First-principles data

crystal, system, theory, remark, transition-state Bader charge of the reacting O atom [e], transition-state Bader charge of the reacting Mo atom [e], transition-state Bader charge of the reacting C atom [e]
amorphous SiO2 with 4.1 OH per nm², "reaction Mo(CO)6 → Mo(CO)5* + CO at a full inhibitor layer of methanesulfonic acid (bound by MeSO3H + OH* → CH3SO3* + H2O; 3.4 per nm²), 1.45 nm² cell", r²SCAN+rVV10, one patch of a glass that a learned potential made; the slab has a lower form, -1.67, 1.40, 1.20